Simulation summary

Task: estimate the DFT-LDA result for SnTiS2Te2 (#156).
Answer: density of states within about 0.2 eV of the Fermi level 0.281 states/eV per atom

Task: estimate the vdW-DF-cx result for Pd2CuV (#119).
Answer: density of states within about 0.2 eV of the Fermi level 0.823 states/eV per atom, mean Fermi velocity 2.760 10⁵ m/s, spin polarisation near the Fermi level 58.97 % and largest spin moment on one atom 1.135 μB

Task: estimate the MS2 result for AlMoSiN (P63mc).
Answer: density of states within about 0.2 eV of the Fermi level 0.475 states/eV per atom

Task: estimate the HISS result for Sr2Ag (Pnnm).
Answer: density of states within about 0.2 eV of the Fermi level 0.649 states/eV per atom, shear modulus (Hill average) 7.23 GPa, Young's modulus (Hill average) 18.95 GPa, Poisson's ratio (Hill average) 0.310, longitudinal speed of sound in a polycrystal 2.762 km/s and transverse speed of sound in a polycrystal 1.449 km/s

Task: estimate the r2SCAN meta-GGA result for ScMn5 (F-43m) (remark: not the ground state; doubtful).
Answer: density of states within about 0.2 eV of the Fermi level 0.730 states/eV per atom, spin polarisation near the Fermi level -27.43 % and largest spin moment on one atom 4.581 μB

Task: estimate the OFR2 result for NbTaHf2C4 (#10) (with the lattice vectors of Ti2TaNbC4).
Answer: density of states within about 0.2 eV of the Fermi level 0.273 states/eV per atom

Task: estimate the OFR2 result for Mo5Ta (#65).
Answer: density of states within about 0.2 eV of the Fermi level 0.498 states/eV per atom

Task: estimate the GGA-PBEsol result for NbTiSi4 (#22).
Answer: density of states within about 0.2 eV of the Fermi level 0.261 states/eV per atom, shear modulus (Hill average) 131.0 GPa, Young's modulus (Hill average) 312.6 GPa, Drude plasma energy (mean over directions) 4.206 eV, resistivity times mean free path, ρλ (mean over directions) 19.63 10⁻¹⁶ Ω m² and Poisson's ratio (Hill average) 0.193

Task: estimate the AM05 result for Cu4Ni (#87) (under biaxial strain of -1.2% in the (001) plane).
Answer: density of states within about 0.2 eV of the Fermi level 0.419 states/eV per atom, energy relative to the unstrained cell 1.664 meV/atom and mean in-plane stress, positive in tension -2.157 GPa

Task: estimate the r2SCAN meta-GGA result for SnSc2O (#166).
Answer: density of states within about 0.2 eV of the Fermi level 0.457 states/eV per atom, mean Fermi velocity 5.168 10⁵ m/s, Drude plasma energy (mean over directions) 4.981 eV, Drude plasma energy (in the basal plane) 5.798 eV, resistivity times mean free path, ρλ (mean over directions) 12.96 10⁻¹⁶ Ω m² and resistivity times mean free path, ρλ (in the basal plane) 9.628 10⁻¹⁶ Ω m²

Task: estimate the optB86b-vdW result for CaCuO2 (P4/mmm) (-0.8% biaxial strain in the (110) plane).
Answer: density of states within about 0.2 eV of the Fermi level 0.179 states/eV per atom, mean Fermi velocity 6.598 10⁵ m/s, energy relative to the unstrained cell 1.429 meV/atom and mean in-plane stress, positive in tension -2.224 GPa

Q: What does optB88-vdW give for CuNiIr (#156)?
A: The density of states within about 0.2 eV of the Fermi level is 1.256 states/eV per atom, the mean Fermi velocity is 2.665 10⁵ m/s, the spin polarisation near the Fermi level is -13.41 % and the largest spin moment on one atom is 0.445 μB.

Task: estimate the optB86b-vdW+U result for IrGdSi3 (#107).
Answer: density of states within about 0.2 eV of the Fermi level 0.293 states/eV per atom, spin polarisation near the Fermi level 3.76 % and largest spin moment on one atom 6.884 μB

Task: estimate the r²SCAN+SOC result for Ga4Sc3Si2 (#189).
Answer: density of states within about 0.2 eV of the Fermi level 0.383 states/eV per atom

Q: What does HSE06 hybrid DFT give for ordered MoGe0.25Sn0.75 (#187)?
A: The density of states within about 0.2 eV of the Fermi level is 0.452 states/eV per atom.

Task: estimate the OFR2 result for Mo2Ta (#67).
Answer: density of states within about 0.2 eV of the Fermi level 0.558 states/eV per atom

Task: estimate the r2SCAN meta-GGA result for Be (P63/mmc) (+5.4% shear strain between [0001] and [11-20]).
Answer: density of states within about 0.2 eV of the Fermi level 0.067 states/eV per atom, Drude plasma energy (mean over directions) 6.005 eV, resistivity times mean free path, ρλ (mean over directions) 18.39 10⁻¹⁶ Ω m², energy relative to the unstrained cell 12.98 meV/atom and shear stress 9.606 GPa

Q: What does r2SCAN meta-GGA give for MoNbSe3Te (#156) (under biaxial strain of -1% in the (0001) plane)?
A: The density of states within about 0.2 eV of the Fermi level is 0.510 states/eV per atom.

Task: estimate the HSE06 hybrid DFT result for TiW3C4 (#25).
Answer: density of states within about 0.2 eV of the Fermi level 0.361 states/eV per atom

Task: estimate the GGA-PBEsol result for AlRuBiLaO6 (#146) (6 GPa).
Answer: density of states within about 0.2 eV of the Fermi level 0.432 states/eV per atom, spin polarisation near the Fermi level -81.67 % and largest spin moment on one atom 0.597 μB

Q: What does GGA-PBEsol give for WTiSiGe3 (C2)?
A: The density of states within about 0.2 eV of the Fermi level is 0.448 states/eV per atom, the shear modulus (Hill average) is 96.59 GPa, the Young's modulus (Hill average) is 241.4 GPa, the Drude plasma energy (mean over directions) is 3.586 eV, the resistivity times mean free path, ρλ (mean over directions) is 16.60 10⁻¹⁶ Ω m² and the Poisson's ratio (Hill average) is 0.250.

Task: estimate the DFT-LDA result for HfSeTe (#156) (+2.4% uniaxial strain parallel to [11-20]).
Answer: density of states within about 0.2 eV of the Fermi level 0.231 states/eV per atom

Q: What does HSE06 hybrid DFT give for Mn2Gd2Si5Ge (#38)?
A: The density of states within about 0.2 eV of the Fermi level is 0.415 states/eV per atom, the spin polarisation near the Fermi level is -46.81 % and the largest spin moment on one atom is 6.965 μB.

Task: estimate the rVV10 result for VHfSe2Te2 (#187) (with the lattice vectors of HfMoSe2Te2).
Answer: density of states within about 0.2 eV of the Fermi level 0.585 states/eV per atom, spin polarisation near the Fermi level 14.81 % and largest spin moment on one atom 1.187 μB

Task: estimate the WC result for Cu5Ge (#155).
Answer: density of states within about 0.2 eV of the Fermi level 0.281 states/eV per atom

Task: estimate the HSE06 hybrid DFT result for HfZr3Pt2N2 (P3m1).
Answer: density of states within about 0.2 eV of the Fermi level 0.595 states/eV per atom

Q: What does HSE06 hybrid DFT give for AlMo2ZrN4 (#156)?
A: The density of states within about 0.2 eV of the Fermi level is 0.298 states/eV per atom.

Q: What does HSE06 hybrid DFT give for In5AgCa (#123)?
A: The density of states within about 0.2 eV of the Fermi level is 0.401 states/eV per atom.

Task: estimate the rMS-RPBEl result for InZrHf (#129).
Answer: density of states within about 0.2 eV of the Fermi level 0.912 states/eV per atom

Task: estimate the HSE06 hybrid DFT result for IrPt3 (Pm-3m) (on the lattice of IrRh3).
Answer: density of states within about 0.2 eV of the Fermi level 0.883 states/eV per atom

Task: estimate the BEEF-vdW result for Al5Rh3 (#187) (remark: doubtful).
Answer: density of states within about 0.2 eV of the Fermi level 0.541 states/eV per atom

Task: estimate the SCAN result for GaHf2N (#160) (2.5 GPa).
Answer: density of states within about 0.2 eV of the Fermi level 0.314 states/eV per atom and mean Fermi velocity 5.661 10⁵ m/s